Computed values

formula; system; functional; remark; result
Ru(0001), with a quarter layer of O in hcp hollows (2×2); "C atom (in CO; bonded to O, and to Ru of the surface) of the adsorbed product of the step Ru(dmbd)(CO)3 → Ru(dmbd)(CO)2* + CO* (dmbd = 2,3-dimethylbutadiene), coverage 0.99 per nm²"; r²SCAN on r²SCAN+rVV10 geometries; the product may have lower forms; "Bader charge of C (ground state) 0.94 e; Bader charge of C (with the core hole, counting its charge) 0.26 e; adsorbate's gain of Bader electrons with the core hole (which overstates the charge transfer) 1.11"
2×1-reconstructed Si(100) slab with both atoms of every dimer singly H-terminated; "C atom (in C5H9O2; bonded to 2 C and O) of reacted acetylacetone (enol) (turned into C5H9O2 (with H from the slab, on Si)), coverage 0.85 × 10¹⁴ cm⁻²"; r²SCAN on r²SCAN+rVV10 geometries; other products may be lower; "Bader charge of C (ground state) 0.48 e; Bader charge of C (with the core hole, counting its charge) -0.60 e; adsorbate's gain of Bader electrons with the core hole (which overstates the charge transfer) 0.12"
non-crystalline SiO₂ carrying 4.1 OH per nm² of surface; "C atom (in C12H31MoN4; bonded to 3 H and N; one of 4 alike) of reacted Mo(NtBu)2(NMe2)2 (turned into C12H31MoN4 (with H from the slab, on O)), coverage 0.34 × 10¹⁴ cm⁻²"; r²SCAN on r²SCAN+rVV10 geometries; "one small patch, and a learned potential made the glass; the surface is metastable, as it has a lower form; other products may be lower"; "Bader charge of C (ground state) 0.33 e; Bader charge of C (with the core hole, counting its charge) -0.75 e; adsorbate's gain of Bader electrons with the core hole (which overstates the charge transfer) 0.07; range of the initial-state C 1s shifts over the like atoms (highest less lowest) 0.37 eV"
0.5 ML O(3-fold hollow)/Mo(110)-(2×1); "C atom (bonded to H, 2 C and Mg; C-C 1.39 to 1.44 Å, C-Mg 2.40 Å) of intact adsorbed MgCp2, coverage 0.89 × 10¹⁴ cm⁻²"; r²SCAN on r²SCAN+rVV10 geometries; partly dissociated, with a bond stretched by over 18%; "Bader charge of C (ground state) -0.21 e; Bader charge of C (with the core hole, counting its charge) -1.34 e; adsorbate's gain of Bader electrons with the core hole (which overstates the charge transfer) 0.66"
adsorbate-free Co (0001) facet; "C atom (in C7H10Pt; bonded to H and 2 C, and to 2 Co of the surface) of reacted Pt(MeCp)Me3 (split into C7H10Pt (on Co) and 2 × CH3 (on Co)), coverage 1.19 × 10¹⁴ cm⁻²"; r²SCAN on r²SCAN+rVV10 geometries; other products may be lower; "Bader charge of C (ground state) -0.29 e; Bader charge of C (with the core hole, counting its charge) -1.18 e; adsorbate's gain of Bader electrons with the core hole (which overstates the charge transfer) 0.87"
(111) surface of iridium with 25% of its fcc hollows occupied by oxygen in a 2×2 superstructure; "C atom (in C6H19N3Si; bonded to 3 H and N; one of 6 alike) of reacted SiH(NMe2)3 (rearranged), coverage 0.98 × 10¹⁴ cm⁻²"; r²SCAN on r²SCAN+rVV10 geometries; other products may be lower; "Bader charge of C (ground state) 0.25 e; Bader charge of C (with the core hole, counting its charge) -0.80 e; adsorbate's gain of Bader electrons with the core hole (which overstates the charge transfer) 0.43; range of the initial-state C 1s shifts over the like atoms (highest less lowest) 0.77 eV"
a-Al₂O₃ (7.2 F/nm²); "C atom (bonded to 3 H and C; one of 4 alike) of intact adsorbed SiH3(NiPr2), coverage 0.90 × 10¹⁴ cm⁻²"; r²SCAN on r²SCAN+rVV10 geometries; "one small patch, and a learned potential made the glass; the surface is metastable, as it has a lower form; a bond of the surface opens"; "Bader charge of C (ground state) 0.04 e; Bader charge of C (with the core hole, counting its charge) -1.09 e; adsorbate's gain of Bader electrons with the core hole (which overstates the charge transfer) 0.07; range of the initial-state C 1s shifts over the like atoms (highest less lowest) 0.25 eV"
hydroxylated (-111) surface of monoclinic ZrO₂ with 4.5 bridging OH groups per nm²; "C atom (in C6H18HfN3; bonded to 3 H and N; one of 6 alike) of the adsorbed product of the step O-H* + Hf(NMe2)4 → O-Hf(NMe2)3* + HNMe2, coverage 0.75 × 10¹⁴ cm⁻²"; r²SCAN on r²SCAN+rVV10 geometries; the product may have lower forms; "Bader charge of C (ground state) 0.37 e; Bader charge of C (with the core hole, counting its charge) -0.77 e; adsorbate's gain of Bader electrons with the core hole (which overstates the charge transfer) 0.15; range of the initial-state C 1s shifts over the like atoms (highest less lowest) 0.48 eV"